Computed values

* Ti2Mo2CN [I-4m2], (100) facet, 6.4 Å slab: r²SCAN E_vac − E_F 3.98 eV
* MgZn2O3 [P2/m], neutral Zn vacancy (V_Zn) (site 3 of 3), 48-site supercell: HSE06 (remark: doubtful) total magnetic moment per cell 2 μ_B
* HfVTe4 [P2/m]: rev-vdW-DF2 unit-cell parameter a 6.564 angstrom, unit-cell edge length b 3.795 angstrom, c-axis lattice parameter 6.594 angstrom
* W2Se3S, As substituting for S in a sheet, 25% As: PBEsol (remark: doubtful) E_vac − E_F 5.18 eV
* CdMnTe2 [P-3m1]: PET-OMat-S (machine-learned potential) VRH shear modulus G 10.31 GPa, Hill-averaged Young's modulus 28.85 GPa, elastic constant C11 64.95 GPa, elastic constant C12 38.62 GPa, elastic constant C13 37.61 GPa, elastic constant C33 69.47 GPa
* NbW [Cmmm]: PBEsol V/N 16.4 Å^3/atom
* Ta3Ge2Si4 [C2], (001) facet, 6.7 Å slab: PBE E_vac − E_F 4.21 eV
* thortveitite-type Mg2As2O7 [C2/m], (110) surface, 10.3 Å film: r²SCAN (remark: doubtful: the cells may differ in a second way, such as a distortion that only some of them made, so their differences needn't come from the stated change) CBM depth below vacuum 4.26 eV
* AgCuIn4 [I422], neutral antisite Ag on the Cu sublattice (Ag_Cu), 24-site supercell: r²SCAN density of electronic states g(E) within roughly 0.4 eV on either side of the Fermi level 0.350 states/eV per atom
* Ge3Si5 [Amm2], neutral Si vacancy (V_Si) (site 1 of 4), 32-site supercell: PBEsol average outward relaxation of the first-neighbor shell around the defect -0.295 angstrom, maximum host-atom displacement 0.413 angstrom
* LuOBiS2 [P4/nmm]: PBE+D3(BJ) theoretical lowest direct bandgap 0.856 eV
* wulfenite (PbMoO4) [I41/a], neutral Mo interstitial, 24-atom cell: r²SCAN theoretical largest energy gap near the Fermi level 1.037 eV, theoretical E_gap (HOMO-LUMO) 1.037 eV